Simulation summary

With DFT (PBEsol), we obtain for SmScO3 in Pnma a K$_0$ of 176 GPa.

Calculations on GdPdBi in F$\bar{4}$3m with vdW-DF-cx yield a K$_0$ of 85 GPa.